Calculated properties

With DFT-r2SCAN, we obtain for Zn4Cu4Rh4ZrHf3 [I222, orthorhombic] a formation energy per atom of -0.47 eV/atom. With r²SCAN-L, we obtain for Al10Co2NbTi [I4/mmm, tetragonal] (remark: doubtful: it includes the strain energy of another functional's geometry) a mixing energy relative to NbCoAl5 and TiCoAl5 in the P4/mmm structure of -2.024 meV per atom. With DFT-HSE06, we obtain for the lead(IV) oxide (001) surface [Pnnm, orthorhombic] (8.5 Å thick layer) an E_vac − E_CBM of 6.65 eV. Calculations on the CrVTaC2 (11-20) surface [R3m, rhombohedral] (4.5 Å thick layer) with HISS (remark: doubtful: it includes the strain energy of another functional's geometry) yield a surface energy per unit area of 3.26 J/m². Calculations on the Ba2SeTe (100) surface [Pmmn, orthorhombic] (11.9 Å thick layer) with DFT-r2SCAN yield an E_vac − E_VBM of 4.02 eV. With DFT-HSE06, we obtain for Ir substituting for Pt (site 3 of 4) in Mg2RuPt9 [P4/mmm] (1 in 18) (remark: doubtful: it includes the strain energy of another functional's geometry) a substitution energy E_sub of 0.78 eV. Calculations on a neutral O vacancy (site 2 of 3) in tavorite-type HFeSO5 [C2/c] (32-atom cell) with DFT (LDA) (remark: not the ground state; doubtful: the moment doesn't fit the electron count, so bands are partly filled on this k-mesh) yield a theoretical energy gap between occupied and unoccupied states of 0.000 eV. With DFT-r2SCAN, we obtain for AgNa2Cl3 [Immm, orthorhombic] (remark: doubtful) an orientationally averaged effective hole mass (harmonic average) of 1.472 m_e.